Calculations on the reaction CoCp(CO)2 → Co(C5H5)(CO)* + CO (CoCp(CO)2 = dicarbonyl(cyclopentadienyl)cobalt) at a full inhibitor layer of (dimethylamino)trimethylsilane (bound by SiMe3(NMe2) + H* → SiC3H9* + C2H7N; 2.8 per nm²), less one molecule per cell, on OH-terminated amorphous SiO2 (4.1 OH nm⁻²) (1.45 nm² supercell, gas pressure 10 Pa) with transition-state theory on HSE06-D3(BJ)//r2SCAN+rVV10 (remark: not checked against measurements; its electronic state is in doubt; no saddle was found; one patch of a glass that a learned potential made; the products lie above the transition state; the slab has a lower form; with estimated vibrations) yield a log10 of the reactive uptake coefficient at 250 °C of -16.1.